Simulation summary

An O atom (neighbours Ga at 1.94 Å (which has 5 O), Zn at 2.01 Å (4 O), In at 2.06 Å (4 O); 2.79 Å from the defect) at an O vacancy (charge 0; the missing O was bonded to 1 Ga and 2 Zn; nearest metals Ga at 1.4 Å, Zn at 1.8 Å, Zn at 1.9 Å, Ga at 2.9 Å and Ga at 3.0 Å) in amorphous InGaZnO4 cooled from the melt at 3 K/ps was studied in LAK on r²SCAN geometries (remark: such values missed their lab check; a learned potential made the glass; the sign means little, as η is near 1), where its C_Q (e²qQ/h) of ¹⁷O equals 4.30 MHz and its EFG asymmetry parameter η equals 0.95.